Computed values

Fe7SnAl4 (P-3m1), on the lattice of Fe7GaAl4 by PBEsol+DMFT => theoretical energy gap 0.0 eV
BaReF6 (R-3m) by PBEsol => C44 19.45 GPa, highest spin magnetic moment among all atomic sites 1.692 μ_B, isotropic Poisson ratio (VRH) 0.321, polycrystalline P-wave velocity 3.705 km/s, aggregate shear-wave velocity VS 1.903 km/s, elastic-constant Debye temperature TD 258.8 K
CaSbO3 (R-3), +1.5% shear, axes [11-20] and [0001] by HSE06 => reflectance (589 nm) 14.52 %, n at 589 nm 2.231, extinction coefficient at 589 nm 0.000, n at 193 nm 2.311, extinction coefficient at 193 nm 0.735
TaCr6Ge6 (P6/mmm) by SOGGA => DOS near EF (about ±0.4 eV) 0.911 states/eV per atom
GeSe (P63/mmc), at 1 GPa by HSE06 => theoretical energy gap 0.0 eV; vs experimental value: GeSe (orthorhombic, Pnma) at ambient pressure: band gap 1.1 eV (indirect)
WInOI4 (C2/m) by rev-vdW-DF2 (remark: doubtful: the average over energy may be far from the value at the Fermi level itself, and can even change the other way) => DOS near EF (about ±0.2 eV) 0.697 states/eV per atom
C2H16Ga9N (P21) by HSE06+D3(BJ) => theoretical energy gap 2.4 eV
Cd3ZnHg2O6 (C2/m), ordered C2/m structure with 67% unlike-atom pairs by r2SCAN => theoretical energy gap 1.0 eV
MgCo2BiO6 (R3), pressure: 8 GPa by PBEsol => DOS near EF (about ±0.2 eV) 0.384 states/eV per atom
chalcopyrite zinc silicon phosphide (I-42d), -1.6% (110) biaxial strain by N12 => theoretical smallest direct gap 1.285 eV; vs experimental value: unstrained ZnSiP2 (I-42d): smallest direct gap 3.03 eV (80 K, thermoreflection)
ZrTiVN3 (P3m1), (0001) plane strained biaxially by +2.4%, remaining dimensions unchanged by PBEsol => theoretical energy gap 0.0 eV
CdTiO3 (Pnma), +1.6% uniaxial strain along [001] by M08-SO => strong optical absorption onset E_onset at 10 μm⁻¹ 7.150 eV, reflectance (589 nm) 11.96 %, n at 589 nm 2.058, extinction coefficient at 589 nm 0.000, n at 193 nm 2.573, extinction coefficient at 193 nm 0.000
TaNb5C6 (Amm2) by optB88-vdW => DOS near EF (about ±0.4 eV) 0.755 states/eV per atom
Ca3SeTe2 (P-3m1) by LDA => elastic-constant Debye temperature TD 289.6 K
Mn2CoGe (P4/mmm), -3% (001) biaxial strain by PBEsol => ε⊥ (normal to the (001) plane) 3.106 %
NbPt3 (I4/mmm), -1.2% (001) biaxial strain by vdW-DF3-opt1 (remark: doubtful: the average over energy may be far from the value at the Fermi level itself, and can even change the other way) => DOS near EF (about ±0.2 eV) 0.533 states/eV per atom
Fr3RbBrCl3 (Amm2), on the lattice of Fr3KBrCl3 by HSE06 => theoretical smallest direct gap 5.369 eV, optical transition energy (median) 11.69 eV
Ta10FeCo (I4/mmm) by r2SCAN => density 15.74 g cm⁻³, mean nearest-neighbour (NN) spacing 2.778 Å, lattice parameter along the a axis 4.549 Å, unit cell dimension c 19.62 Å, avg. 1NN shell distance (Ta site) 2.972 Å
Al3LuSc2O9 (P3m1) by HSE06 => formation energy -3.1 eV atom⁻¹
C10H16O5 (P1), at 2 GPa by PET-OMAD-S+D3(BJ) (machine-learned potential) (remark: without LO-TO splitting) => highest phonon wavenumber at q = 0 (without LO–TO splitting) 3210 cm-1
Rb2TeO2F4 (I4/m), -0.75% uniaxial strain along [100] by DD-r²SCANH => theoretical smallest direct gap 8.718 eV, optical transition energy (median) 19.03 eV
BaCoNi3O8 (R-3m), at the lattice parameters of CaCoNi3O8 by PBEsol => aggregate shear-wave velocity VS 2.798 km/s, elastic-constant Debye temperature TD 418.9 K
SrPtGa2Si (I4mm), pressure: 7.5 GPa by HLE17 => DOS near EF (about ±0.2 eV) 0.357 states/eV per atom
Ga5As4Sb (R-3m), on the lattice of In5As4Sb by PBEsol => theoretical energy gap 0.0 eV